| formula | system | functional | remark | barrier to migrate 10 Å from its lowest site [eV] |
|---|---|---|---|---|
| Hf_i in a-SiN:H ([H] = 20 at.%) | net charge 0, mean of the cells | HSE06 on r2SCAN geometries | not checked against measurements; the glass is a bond-switching model; a saddle is unconfirmed; a lower path may be missing; charge or spin leaves the guest in some cells; an electronic state is unsure; the glass settles at the lowest site, which raises the barrier | 6.50 |
| Mo_i in amorphous TeO2 | net charge 0, mean of the cells | DD-PBE0 on r2SCAN geometries | not checked against measurements; a learned potential made the glass; a saddle is unconfirmed; a lower path may be missing | 4.87 |
| an extra W atom in amorphous Si4O5N2 | charge +1, mean over cells | DD-PBE0 on r2SCAN geometries | not checked against measurements; a learned potential made the glass | 3.67 |
| interstitial Rh in PSG, P/Si = 0.125 | net charge +1, mean of the cells | HSE06 on r2SCAN geometries | not checked against measurements; the glass is a bond-switching model | 1.23 |
| an extra Ir atom in organosilicate glass (SiCOH) with one methyl group to three Si | charge 0, mean over cells | r2SCAN+rVV10 on r2SCAN geometries | not checked against measurements; the glass is a bond-switching model; a lower path may be missing | 2.34 |
| W_i in amorphous LaAlO3 | net charge 0, mean of the cells | DD-PBE0 on r2SCAN geometries | not checked against measurements; a learned potential made the glass | 3.02 |
| an extra Rh atom in amorphous silicon oxycarbide with 9% C and no H | charge 0, mean over cells | DFT-r2SCAN | not checked against measurements; the glass is a bond-switching model | 2.26 |
| Y atom inserted into amorphous SiOCN containing 11% H | net charge +1, mean of the cells | DD-PBE0 on r2SCAN geometries | not checked against measurements; the glass is a bond-switching model; an electronic state is unsure; a lower path may be missing | 3.38 |
| W_i in amorphous In2O3 | net charge +6, mean of the cells | DD-PBE0 on r2SCAN geometries | not checked against measurements; a learned potential made the glass; a saddle is unconfirmed; a lower path may be missing | 6.98 |
| interstitial Ag impurity in carbon-doped silicon oxide (SiCOH) with 2 CH3 per 3 Si | net charge +1, mean of the cells | PBEsol on r2SCAN geometries | not checked against measurements; the glass is a bond-switching model | 0.69 |
| Ca_i in amorphous ZrO2 | net charge +2, mean of the cells | DFT-r2SCAN | not checked against measurements; a learned potential made the glass; a lower path may be missing | 4.14 |
| Ge_i in amorphous In2O3 | net charge +4, mean of the cells | DD-PBE0 on r2SCAN geometries | not checked against measurements; a learned potential made the glass; a lower path may be missing | 3.27 |